AgScW2O8 in C2/c
functional: r2SCAN
energy of formation: -2.41 eV per atom

Y2CoS in Cmcm
functional: r²SCAN + SOC
orbital moments (spins along c, Co): 0.054 μB
orbital moments (spins along a, Co): 0.056 μB

Sc2MgHfP4 in P2/m
functional: r2SCAN
quadrupole coupling size (Hf): 391 MHz
highest NQR line (Hf): 82.1 MHz

Sc4Cr2Si3C3 in C2/c
functional: r2SCAN
mean Bader charge (Sc): 1.62 e
mean Bader charge (Cr): 1.04 e
mean Bader charge (Si): -1.00 e
mean Bader charge (C): -1.85 e

LaPd2Zn2 in I4/mmm
functional: r2SCAN
reflectance (450 nm): 50 %
reflectance (550 nm): 50 %
reflectance (633 nm): 56 %
reflectance (650 nm): 59 %

Rb2RuO2F4 in C2/m
functional: r2SCAN
electron mass (along b): 4.7 m_e
electron mass (normal to the ab plane): 20 m_e
electron mass (along a): 27 m_e

Ti6MnAs2 in P-62m
functional: r2SCAN
electrons per atom (filled shells, As 4p): 3.9
band centre from the Fermi level (filled shells, As 4p): -4.11 eV

Li2AlB5O10 in P21/c
functional: r2SCAN
hole mass (along b): 6.2 m_e
hole mass (at 6° from c): 7.0 m_e
hole mass (at 6° from the normal to the bc plane): 42 m_e